Simulation summary

## Bi4Au3O12 (space group Im-3)
DFT-r2SCAN results
number of electrons in occupied 2p states per O atom: 4.9
normalized first moment of the occupied O 2p projected density of states about E_F: -3.47 eV

## Hf2ZrInN (space group P4/mmm)
DFT-r2SCAN results
number of electrons in occupied 5d states per Hf atom: 2.8
normalized first moment of the occupied Hf 5d projected density of states about E_F: -2.64 eV
number of electrons in occupied 4d states per Zr atom: 3.0
normalized first moment of the occupied Zr 4d projected density of states about E_F: -2.14 eV
number of electrons in occupied 5s states per In atom: 1.1
normalized first moment of the occupied In 5s projected density of states about E_F: -6.82 eV

## TiFeAl (space group Pnma)
DFT-r2SCAN results
number of electrons in occupied 3d states per Ti atom: 3.0
normalized first moment of the occupied Ti 3d projected density of states about E_F: -1.93 eV
number of electrons in occupied 3d states per Fe atom: 6.9
normalized first moment of the occupied Fe 3d projected density of states about E_F: -2.37 eV
number of electrons in occupied 3p states per Al atom: 2.5
normalized first moment of the occupied Al 3p projected density of states about E_F: -3.16 eV

## Cs2Hf(BO3)2 (space group R-3m)
r2SCAN+rVV10 results
number of electrons in occupied 2p states per O atom: 5.0
oxygen 2p band centre (filled states only, valence band top at zero): -2.88 eV

## Rh2PtIn3 (space group P-3m1)
DFT-r2SCAN results
number of electrons in occupied 4d states per Rh atom: 8.5
normalized first moment of the occupied Rh 4d projected density of states about E_F: -2.39 eV
number of electrons in occupied 5d states per Pt atom: 9.1
normalized first moment of the occupied Pt 5d projected density of states about E_F: -3.72 eV
number of electrons in occupied 5s states per In atom: 0.9
normalized first moment of the occupied In 5s projected density of states about E_F: -7.13 eV

## Sr-åkermanite (Sr2MgSi2O7) (space group P-421m)
DFT-r2SCAN results
number of electrons in occupied 3p states per Si atom: 0.9
silicon 3p band centre (filled states only, valence band top at zero): -3.39 eV
number of electrons in occupied 2p states per O atom: 5.3
oxygen 2p band centre (filled states only, valence band top at zero): -1.86 eV

## Sc4OsGa3 (space group P4/mmm)
DFT-r2SCAN results
number of electrons in occupied 4p states per Ga atom: 2.4
normalized first moment of the occupied Ga 4p projected density of states about E_F: -2.53 eV

## Mn2Rh5SnB2 (space group P4/mbm)
DFT-r2SCAN results
number of electrons in occupied 5p states per Sn atom: 2.7
normalized first moment of the occupied Sn 5p projected density of states about E_F: -4.47 eV
number of electrons in occupied 2p states per B atom: 2.4
normalized first moment of the occupied B 2p projected density of states about E_F: -4.89 eV

## HoNi2Ge2 (space group I4/mmm)
DFT-r2SCAN results
number of electrons in occupied 5d states per Ho atom: 2.2
normalized first moment of the occupied Ho 5d projected density of states about E_F: -2.89 eV
number of electrons in occupied 3d states per Ni atom: 8.9
normalized first moment of the occupied Ni 3d projected density of states about E_F: -2.11 eV
number of electrons in occupied 4s states per Ge atom: 1.4
normalized first moment of the occupied Ge 4s projected density of states about E_F: -9.46 eV

## Mn5(TeO3)4Cl2 (space group P21/c)
r2SCAN+U+rVV10 results
number of electrons in occupied 3p states per Cl atom: 5.7
chlorine 3p band centre (filled states only, valence band top at zero): -2.84 eV
number of electrons in occupied 2p states per O atom: 5.1
oxygen 2p band centre (filled states only, valence band top at zero): -3.88 eV

## HfGa2 (space group Cmmm)
DFT-r2SCAN results
number of electrons in occupied 5d states per Hf atom: 3.3
normalized first moment of the occupied Hf 5d projected density of states about E_F: -2.52 eV
number of electrons in occupied 4s states per Ga atom: 1.0
normalized first moment of the occupied Ga 4s projected density of states about E_F: -6.74 eV
number of electrons in occupied 4p states per Ga atom: 2.1
normalized first moment of the occupied Ga 4p projected density of states about E_F: -3.69 eV

## AgAsOS (space group P2_1)
DFT-r2SCAN results
number of electrons in occupied 2p states per O atom: 4.8
oxygen 2p band centre (filled states only, valence band top at zero): -4.48 eV
number of electrons in occupied 3p states per S atom: 4.7
sulfur 3p band centre (filled states only, valence band top at zero): -2.94 eV